First-principles data

compound, symmetry, case, functional, remark, electron affinity [eV], expt.
hexagonal Ho2O3, -, "(0001) facet, 11.5 Å film", hybrid DFT (HSE06), not the ground state, 2.0, -
Ac2SiBr2, P-3m1, "sheet, 3 layers", r2SCAN+D3(BJ), -, 4.1, -
SnPt3S4Se4, Cm, "sheet, 1 layer", rVV10, doubtful, 4.9, -
MgIn2Po4, I-42m, "(101) surface, 5.7 Å film", DFT (LDA), -, 4.4, -
ZrSnO4, C2/c, "(001) facet, 7.6 Å film", DFT (r2SCAN), -, 3.7, -
TeSe2, -, sheet, hybrid DFT (HSE06), -, 5.0, -
Na3AuO2, P42/mnm, "(100) facet, 9.7 Å film", SOGGA, -, 1.9, -
CuHg2BS4, I-4, "(100) surface, 13.6 Å film", r2SCAN+rVV10, -, 5.2, -
Rb2PdO2, Immm, "(010) facet, 9.2 Å film", MS0, -, 2.2, -
SrZn2As2, I4/mmm, "(101) facet, 11.5 Å film", MS-PBEl, -, 3.6, -
monoclinic PbSeO4, -, "(001) facet, 7.0 Å film", r2SCAN+rVV10, -, 3.9, -
Sb6Se2Te7, Cm, "sheet, 2 layers", HSEsol, doubtful, 4.3, -
Ge2HfTiO6, R3m, "(11-20) facet, 11.2 Å film", hybrid DFT (HSE06), -, 2.4, -
Rb2TiBr4I2, C2/m, "(001) surface, 12.4 Å film", DFT (r2SCAN), -, 4.6, -
LaTaN2O, Pbcm, "(010) facet, 5.6 Å film", vdW-DF, -, 2.0, -
Ba4SSe3, R-3m, "(11-20) facet, 4.6 Å film", DFT-PBEsol, -, 1.6, -
Al2BP2As, I-4m2, "(100) facet, 3.6 Å film", r2SCAN+D4+SOC, -, 3.4, -
Mo2SSe3, Pmc21, "sheet, 2 layers", TASK, doubtful, 4.3, -
Ca3W2N6, -, "(101) film, about 8 Å thick (on the ordered crystal's own axes)", optB88-vdW, -, 3.6, -
ZrNiGe half-Heusler, -, "(110) facet, 8.2 Å film", DFT (r2SCAN), -, 3.7, -
SrCuAs, -, "(11-20) film, about 8 Å thick (on the ordered crystal's own axes), with Sb for the outermost As", HISS, -, 3.1, -
InAlSe2, C2/c, "(010) facet, 12.1 Å film", DFT-PBEsol, -, 5.2, -
SnGe2, I41/amd, "(001) facet, 13.5 Å film, hydrogen-capped", HISS, doubtful: this k-mesh is coarse for a metal, 3.8, -
BaCuBi, P-6m2, "(11-20) facet, 11.6 Å film", DFT (r2SCAN), -, 3.1, -
CaMgGe, Pnma, "(001) facet, 4.1 Å film", DFT (r2SCAN), -, 2.1, -
GeO2, -, "(001) film, about 10 Å thick", HISS, -, 5.0, -
InAlN2, Pna21, "(010) facet, 10.0 Å film", hybrid DFT (HSE06), -, 3.7, -
BiSbSeTe2, Cm, "sheet, 1 layer", rVV10, -, 4.7, -
BaRhTeO6, P312, "(11-20) surface, 5.2 Å film", DFT-PBEsol, -, 5.3, -
SnO, Pca21, "sheet, 2 layers", r2SCAN+rVV10, -, 2.9, "SnO (P4/nmm): electron affinity 3.8 eV (printed film about 4 nm thick, UPS)"
CaBi2S4, -, "neutral sulfur vacancy (VS) (6-fold site) in a sheet, 28-atom cell", DFT (r2SCAN), doubtful, 5.1, -
CoO8Cl2, -, sheet, MS1, -, 5.5, -